Computed values

Task: estimate the r²SCAN result for Ga2Cu15Ca2 (space group R-3m).
Answer: worst-axis ρ0λ 12.6 ×10⁻¹⁶ Ω m²

Task: estimate the r²SCAN result for GaPdNiLa (space group R3m).
Answer: worst-axis ρ0λ 20.9 ×10⁻¹⁶ Ω m²

Task: estimate the r²SCAN result for TiMo2C2 (space group C2/c).
Answer: worst-axis ρ0λ 16.2 ×10⁻¹⁶ Ω m²

Q: What does r²SCAN give for Pt4Ba2Ge3Sb (space group P-4m2)?
A: The worst-axis ρ0λ is 70.0 ×10⁻¹⁶ Ω m².

Q: What does r²SCAN give for Pt2RhTa (space group I4/mmm)?
A: The worst-axis ρ0λ is 18.3 ×10⁻¹⁶ Ω m².

Q: What does r²SCAN give for TaTi2Hf (space group P4/mmm)?
A: The worst-axis ρ0λ is 19.3 ×10⁻¹⁶ Ω m².

Q: What does r²SCAN give for PdCuAuGa (space group Pmmm)?
A: The worst-axis ρ0λ is 9.88 ×10⁻¹⁶ Ω m².

Q: What does r2SCAN+rVV10 give for SnSbSe3 (space group P2_1/m)?
A: The worst-axis ρ0λ is 31.2 ×10⁻¹⁶ Ω m².

Q: What does r²SCAN give for Al4Pt3Sr2Si (space group P-4m2)?
A: The worst-axis ρ0λ is 52.0 ×10⁻¹⁶ Ω m².

Q: What does r²SCAN give for Sn2Pd8Hf (space group C2/m)?
A: The worst-axis ρ0λ is 23.7 ×10⁻¹⁶ Ω m².

Task: estimate the r²SCAN result for FeMnCr (space group P-3m1).
Answer: worst-axis ρ0λ 16.6 ×10⁻¹⁶ Ω m²

Q: What does r2SCAN+rVV10 give for ZrGdSb (space group I4/mmm)?
A: The worst-axis ρ0λ is 39.3 ×10⁻¹⁶ Ω m² and the transport spin polarization Pt is 36 %.

Q: What does r²SCAN give for IrCa2 (space group I4/mcm)?
A: The worst-axis ρ0λ is 21.4 ×10⁻¹⁶ Ω m².

Task: estimate the r²SCAN result for Pd2RuLa8C (space group P2/m).
Answer: worst-axis ρ0λ 49.9 ×10⁻¹⁶ Ω m²

Task: estimate the r²SCAN result for Zn4Au4La3 (space group Immm).
Answer: worst-axis ρ0λ 26.6 ×10⁻¹⁶ Ω m²

Task: estimate the r²SCAN result for LaAgSi2 (space group P21/m).
Answer: worst-axis ρ0λ 59.5 ×10⁻¹⁶ Ω m²

Task: estimate the r²SCAN result for Mn3B4 (space group Immm).
Answer: worst-axis ρ0λ 23.0 ×10⁻¹⁶ Ω m² and transport spin polarization Pt 38 %

Q: What does r²SCAN give for Mg6CaBa5 (space group Immm)?
A: The worst-axis ρ0λ is 28.3 ×10⁻¹⁶ Ω m².

Task: estimate the r²SCAN result for ZnCu2Pd (space group P4/mmm).
Answer: worst-axis ρ0λ 19.2 ×10⁻¹⁶ Ω m²

Task: estimate the r²SCAN result for Ga4PdRu2 (space group I4/mmm).
Answer: worst-axis ρ0λ 14.5 ×10⁻¹⁶ Ω m²

Task: estimate the r2SCAN+rVV10 result for Pu3PaK4S8 (space group R-3m).
Answer: worst-axis ρ0λ 329 ×10⁻¹⁶ Ω m² and transport spin polarization Pt 100 %

Task: estimate the r²SCAN result for Pt6FeY (space group P4/mmm).
Answer: worst-axis ρ0λ 16.5 ×10⁻¹⁶ Ω m² and transport spin polarization Pt 5 %

Q: What does r²SCAN give for AgFe4Hf5 (space group P4/mmm)?
A: The worst-axis ρ0λ is 49.5 ×10⁻¹⁶ Ω m².

Q: What does r2SCAN+rVV10 give for La5Se7 (space group C2/m)?
A: The worst-axis ρ0λ is 284 ×10⁻¹⁶ Ω m².

Q: What does r²SCAN give for Fe6V5Nb (space group Cmmm)?
A: The worst-axis ρ0λ is 10.7 ×10⁻¹⁶ Ω m² and the transport spin polarization Pt is 28 %.

Q: What does r²SCAN give for InNiCo2C (space group P4/mmm)?
A: The worst-axis ρ0λ is 26.9 ×10⁻¹⁶ Ω m².

Q: What does r²SCAN give for η-Ta2N3 (space group Pnma)?
A: The worst-axis ρ0λ is 52.3 ×10⁻¹⁶ Ω m².

Task: estimate the r²SCAN result for Zn2Rh2SrB (space group P4/mmm).
Answer: worst-axis ρ0λ 16.7 ×10⁻¹⁶ Ω m²

Q: What does r²SCAN give for PtSr2Si3 (space group P6/mmm)?
A: The worst-axis ρ0λ is 32.0 ×10⁻¹⁶ Ω m².

Q: What does r²SCAN give for Nb2RhPt (space group I4/mmm)?
A: The worst-axis ρ0λ is 6.89 ×10⁻¹⁶ Ω m².

Q: What does r2SCAN+rVV10 give for La2CoS (space group Cmcm)?
A: The worst-axis ρ0λ is 655 ×10⁻¹⁶ Ω m².

Task: estimate the r²SCAN result for AuHf3CN (space group P-3m1).
Answer: worst-axis ρ0λ 46.8 ×10⁻¹⁶ Ω m²